Simulation summary

[DFT (LDA)] AgW [Cmmm]: electronic density of states near the Fermi level (within about 0.2 eV) = 0.617 states/eV per atom, Fermi-surface average of v_F = 5.992 10⁵ m/s
[HSE06@PBE] InAlN2 [R3m], (0001) biaxial strain, ε_∥ = +2%, ε_⊥ = 0: calculated band gap = 1.81 eV; vs measured: Al0.5In0.5N (alloy, wurtzite, P63mc): optical gap 2.56 eV (film, sputtered on sapphire, degenerate n-type 10^20-10^21 cm-3, Burstein-Moss shifted)
[DFT (PBEsol)] NbScO4 [P-4m2] (remark: doubtful): electron band mass = 0.61 m_0
[PET-OMat-S (machine-learned potential)] Ge3C [P2/m]: formation energy per atom = 0.51 eV/atom
[PET-MAD-S 1.6 (machine-learned potential)] B4N3P [Pmm2], +3.6% uniaxial strain along [010]: strain energy per atom = 16.29 meV/atom, uniaxial tensile stress (negative in compression) = 19.31 GPa
[revPBE] WZrC2 [P-6m2]: electronic density of states near the Fermi level (within about 0.2 eV) = 0.633 states/eV per atom, Fermi-surface average of v_F = 3.060 10⁵ m/s
[DFT (PBEsol)] TiZrHf2O8 [P-42m], +1.5% equibiaxial strain in (001): cell length a = 5.113 Å, lattice parameter c = 4.992 Å, crystallographic density D_x = 7.941 g cm⁻³, nearest-neighbor distance averaged over all atoms = 1.992 Å, d_min(Zr–first shell) = 2.075 Å, first-shell Zr bond distance (max.) = 2.378 Å
[DFT (PBE)] AlInSb2 [P3m1], +2.4% equibiaxial strain in (0001) (remark: without LO-TO splitting): ω_max(Γ) = 289 1/cm
[DFT (LDA)] GaP, ultrathin sheet, constrained to the GaAs lattice: conduction band minimum below the vacuum level = 5.23 eV
[PBEsol+D3] GaAl4P5 [Imm2] (remark: doubtful): electron band mass = 0.32 m_0
[MACE-MPA-0 (machine-learned potential)] SnZn2GeO6 [R3]: average volume per atom = 11.1 Å3/atom
[r2SCAN+D3(BJ)] Ca3Ag3PBi2 [P-6]: average volume per atom = 23.5 Å3/atom
[DFT (PBEsol)] SnSi3C4 [P-43m], at p = 12 GPa: calculated lowest direct bandgap = 1.829 eV
[MACE-MPA-0 (machine-learned potential)] Ni3PtGeSi3 [Pm] (remark: without LO-TO splitting): ω_max(Γ) = 362 1/cm
[PW91] NbHfCN [P3m1]: electronic density of states near the Fermi level (within about 0.2 eV) = 0.173 states/eV per atom, Fermi-surface average of v_F = 4.666 10⁵ m/s
[DFT (PBEsol)] Ti2CaBaO6 [I-42m], (100) biaxial strain, ε_∥ = +3.6%, ε_⊥ = 0 (remark: doubtful): strain energy per atom = 38.70 meV/atom
[GFN1-xTB (tight binding)] GeC [P3m1], -4.5% biaxial strain in the (0001) plane: strain energy per atom = 66.25 meV/atom, average of the two in-plane principal stresses (tension taken as positive) = -20.41 GPa
[GW (G0W0@PBE)] AlSc2N3 [Immm], +3% equibiaxial strain in (001): calculated band gap = 1.54 eV
[DFT (PBE)] NbAlO4 [P21], constrained to the ScNbO4 lattice: nearest-neighbor distance averaged over all atoms = 1.848 Å, ⟨d⟩ from the Al site to its 7 NNs = 2.281 Å
[DFT (PBEsol)] InScY6N8 [C2/m], -1% equibiaxial strain in (001): m_h* (harmonic average over directions) = 0.504 m_0, strain energy per atom = 3.424 meV/atom, average of the two in-plane principal stresses (tension taken as positive) = -3.923 GPa
[MACE-MPA-0 (machine-learned potential)] Ta2AuAg [Pmmm]: average volume per atom = 17.4 Å3/atom
[PBE+D3(BJ)] InB5N5P [Cm]: formation energy per atom = -0.83 eV/atom
[HSEsol] SnSi4 [R3m], +1.5% equibiaxial strain in (0001): calculated lowest direct bandgap = 0.724 eV
[GW (G0W0@PBEsol)] Al2GaInSe6 [R3], +2% strain applied along the [11-20] axis (remark: doubtful: the step to a band edge, which was taken from another method's bands, may not hold here): calculated lowest direct bandgap = 0.899 eV